r2SCAN+rVV10 shifted to the HSE06 gap run on C₄H₃CuI₂N₂ [P2₁/c, no. 14] finished: computed onset above band gap = 0.18 eV, onset of direct absorption at 10 per μm = 2.16 eV, direct absorption at 589 nm = 2.7 per μm, efficiency of an ideal solar cell 0.5 μm thick by direct absorption = 19.1 %